At the r²SCAN level, cubic CaCoZn3 (space group Pm-3m, cubic) (constrained to the BaCoZn3 lattice) shows a density of states N(E) averaged over approximately E_F ± 0.2 eV of 0.405 states/eV per atom and a largest local spin magnetic moment μ_spin of 0.008 μ_B.
At the HSE06 level, LaAu (space group P63/mmc) (on the lattice of LaPt) shows a density of states N(E) averaged over approximately E_F ± 0.2 eV of 1.024 states/eV per atom and a mean Fermi velocity ⟨v_F⟩ of 3.045 10⁵ m/s.
At the r²SCAN level, SnC (space group Fm-3m) shows a density of states N(E) averaged over approximately E_F ± 0.2 eV of 0.395 states/eV per atom, a mean Fermi velocity ⟨v_F⟩ of 6.589 10⁵ m/s and a total energy with respect to the R3m structure of 527.2 meV atom⁻¹.
According to PBEsol, tetragonal BaLaFeO4 (space group I4mm, tetragonal) has a density of states N(E) averaged over approximately E_F ± 0.2 eV of 0.309 states/eV per atom, a spin polarisation near the Fermi level of -69.37 % and a largest local spin magnetic moment μ_spin of 2.873 μ_B.
According to PBEsol, monoclinic Cr3Fe2Co2 (space group Cm, monoclinic) has a density of states N(E) averaged over approximately E_F ± 0.2 eV of 1.191 states/eV per atom, a spin polarisation near the Fermi level of -11.69 % and a largest local spin magnetic moment μ_spin of 2.144 μ_B.
At the HSE06+D3(BJ) level, TaTi2S4Se2 (space group P3m1) shows a density of states N(E) averaged over approximately E_F ± 0.2 eV of 0.321 states/eV per atom.
According to BEEF-vdW, monoclinic Zr4N3 (space group C2/m, monoclinic) has a density of states N(E) averaged over approximately E_F ± 0.2 eV of 0.383 states/eV per atom.
According to SG4, monoclinic Ba4NiP (space group P2/m, monoclinic) (constrained to the Ba4PtP lattice) has a density of states N(E) averaged over approximately E_F ± 0.2 eV of 0.694 states/eV per atom.
According to SCAN, BiNiO3 (space group Pm-3m) has a density of states N(E) averaged over approximately E_F ± 0.2 eV of 0.237 states/eV per atom.
At the vdW-DF level, tetragonal TiTaNiGe5 (space group P4/mmm, tetragonal) shows a density of states N(E) averaged over approximately E_F ± 0.2 eV of 0.573 states/eV per atom.
According to HSE06, monoclinic Ca4SiGe3 (space group Cm, monoclinic) (constrained to the Sr4SiGe3 lattice) has a density of states N(E) averaged over approximately E_F ± 0.2 eV of 0.324 states/eV per atom.
At the PBEsol level, monoclinic Ce2Ru2Al2C (space group C2/m, monoclinic) ([100] axis strained uniaxially by -0.5%) shows a density of states N(E) averaged over approximately E_F ± 0.2 eV of 1.768 states/eV per atom, a spin polarisation near the Fermi level of 46.75 %, a largest local spin magnetic moment μ_spin of 0.369 μ_B, a strain energy of 0.044 meV atom⁻¹ and a uniaxial stress (tension positive) of -0.309 GPa.
According to r2SCAN+rVV10, trigonal Ti3Co2NiSi3 (space group P3m1, trigonal) (constrained to the Hf3Co2NiSi3 lattice) has a density of states N(E) averaged over approximately E_F ± 0.2 eV of 0.444 states/eV per atom.
According to PBEsol, TaNbRe4Mo2 (space group P-4m2) has a density of states N(E) averaged over approximately E_F ± 0.2 eV of 0.808 states/eV per atom.
According to OFR2, Mo3Cr2 (space group P4/mmm) has a density of states N(E) averaged over approximately E_F ± 0.2 eV of 0.599 states/eV per atom.
According to PBEsol, tetragonal Fe6GaTl (space group P4/mmm, tetragonal) (-1.5% biaxial strain parallel to (001)) has a density of states N(E) averaged over approximately E_F ± 0.2 eV of 0.469 states/eV per atom, a spin polarisation near the Fermi level of -42.55 %, a largest local spin magnetic moment μ_spin of 2.366 μ_B, a spin-orbit-induced magnetic anisotropy energy (positive for an easy axis) of 0.077 meV atom⁻¹, an E_MCA/V (easy axis positive) of 0.985 MJ/m³ and a local orbital moment on the most magnetic species of 0.063 μ_B.